Crystal	Symmetry	Case	measured	Theory	Remark	Result
ordered W<sub>0.5</sub>Mo<sub>0.5</sub>Al<sub>5</sub>	#149	Zn<sub>Al</sub> defect (site 4 of 5), 1 in 30	-	PBE	-	unit-cell parameter a 4.914 Å; c-axis lattice parameter 8.874 Å; average of the 12 shortest interatomic distances from the doping site 2.796 Å; relative change in mean atomic volume -0.029 %
LaPd2Zn	P63/mmc	-	-	PBEsol	-	density of states within about 0.2 eV of the Fermi energy 0.430 states/eV per atom; G<sub>VRH</sub> 32.21 GPa; E<sub>Hill</sub> 86.91 GPa; elastic tensor component C<sub>11</sub> 152.0 GPa; elastic tensor component C<sub>12</sub> 88.71 GPa; elastic tensor component C<sub>13</sub> 67.06 GPa
(100) WP<sub>2</sub> surface	#12	11.2 Å film	-	PET-MAD-S 1.6 (machine-learned potential)	-	γ<sub>surf</sub> 1.6 J/m2
(010) Mg<sub>2</sub>SnS<sub>3</sub> surface	#71	13.7 Å film	-	PBEsol	-	γ<sub>surf</sub> 0.3 J/m2
(010) Ga<sub>2</sub>AlN<sub>3</sub> surface	#44	4.7 Å film	-	HSE06@PBE	-	electron affinity (EA) 3.7 eV
Cd3ZnSeS3	Pmm2	-	-	LDA	-	mixing enthalpy with respect to Pmm2 Cd<sub>3</sub>ZnSe<sub>4</sub> and Pmm2 Cd<sub>3</sub>ZnS<sub>4</sub> 2.897 meV per atom
In2Al3P3As2	R3m	(11-20) surface, 8.1 Å film	-	LAK	-	electron affinity (EA) 3.9 eV
InAlAs2	P3m1	(11-20) surface, 4.1 Å film	-	HSEsol	-	theoretical minimum direct band gap 2.662 eV
(100) SrCl<sub>2</sub> surface	#58	13.2 Å film	bulk SrCl2 (Fm-3m): band gap = 7.5 eV	HSE06@PBE	-	theoretical minimum direct band gap 6.385 eV
YAlO3	R-3c	(11-20) surface, 7.9 Å film	-	HSE06@PBE	-	ionization potential 7.7 eV
Sb2Se3	Pnma	sheet, 2 layers	-	PBE+D3(BJ)	-	cleavage energy E<sub>cl</sub> 0.6 J/m2
Ga4AlSb5	R3m	(11-20) surface, 4.3 Å film	-	PBE0	-	ionization potential 5.6 eV
(11-20) ordered Ga<sub>0.5</sub>Al<sub>0.5</sub>As<sub>0.5</sub>Sb<sub>0.5</sub> surface	#160	4.2 Å film	-	PBEsol	-	ionization potential 5.2 eV
CdSiBi<sub>2</sub>	#122	-	-	r²SCAN+D4	-	cell volume per atom 33 Å³ per atom
MgScAlO4	R3m	Pb substituting for Al, 1 in 4	-	r²SCAN	doubtful	total spin magnetic moment of the cell 0.125 Bohr magnetons; maximum atom-resolved spin moment 0.021 Bohr magnetons
Sb<sub>2</sub>SeTe<sub>2</sub>	#6	-	-	MACE-MPA-0+D3(BJ) (machine-learned potential)	-	lowest zone-centre optic mode frequency (negative when imaginary) 51.34 cm^-1
(110) La<sub>3</sub>PTe<sub>2</sub> surface	#139	6.3 Å film	-	MACE-MPA-0 (machine-learned potential)	-	γ<sub>surf</sub> 0.4 J/m2
Sc3In2N5	C2/m	(100) surface, 4.7 Å film	-	PBEsol	-	work function 4.0 eV
1T-TiSSe	-	-	-	LDA	-	formation energy -1.3 eV atom⁻¹
(0001) hexagonal CuS surface	-	21.6 Å film	-	PBEsol	-	γ<sub>surf</sub> 0.7 J/m2
stishovite (SiO<sub>2</sub>)	#136	Al<sub>Si</sub> defect, 1 in 8	-	RPBE	doubtful: it includes the strain energy of another functional's geometry	energy of substitution 0.8 eV
Ge	-	B<sub>Ge</sub> defect, 1 in 32	-	GFN1-xTB (tight binding)	-	density of states within about 0.4 eV of the Fermi energy 0.179 states/eV per atom
(001) ReSTe surface	#216	10.0 Å film	-	PET-OMat-S (machine-learned potential)	-	γ<sub>surf</sub> 0.6 J/m2
ScAlSb<sub>2</sub>	#160	Ca<sub>Sc</sub> defect, 1 in 7	-	PBE	-	unit-cell parameter a 4.449 Å; c-axis lattice parameter 23.47 Å; average of the 4 shortest interatomic distances from the doping site 3.099 Å; relative change in mean atomic volume 1.053 %
HfSn3S2Se6	P3m1	I substituting for Se (site 3 of 6), 1 in 18	-	vdW-DF-C09	doubtful	total spin magnetic moment of the cell 0.462 Bohr magnetons; maximum atom-resolved spin moment 0.095 Bohr magnetons
VW<sub>2</sub>Si<sub>4</sub>Ge<sub>2</sub>	#8	-	-	PBEsol	-	formation energy -0.3 eV atom⁻¹
(11-20) InGaZnO<sub>4</sub> surface	#160	8.4 Å film	-	PBE	-	ionization potential 6.1 eV
(0001) C40 TaSi<sub>2</sub> surface	-	6.6 Å film	-	PBE	doubtful: it includes the strain energy of another functional's geometry	γ<sub>surf</sub> 2.3 J/m2
Ga2Al2PN3	Fmm2	(110) surface, 7.2 Å film	-	HSE06@PBE	-	ionization potential 4.9 eV
NbWTi2O8	Cm	-	-	r²SCAN	-	theoretical electronic band gap 0.0 eV
SrFe<sub>2</sub>As<sub>2</sub>	-	film with its surfaces parallel to the (101) planes, about 8 Å thick	-	r²SCAN	doubtful	density of states within about 0.2 eV of the Fermi energy 0.781 states/eV per atom
(11-20) ZnSiN<sub>2</sub> surface	#160	9.2 Å film	-	AM05	-	ionization potential 5.4 eV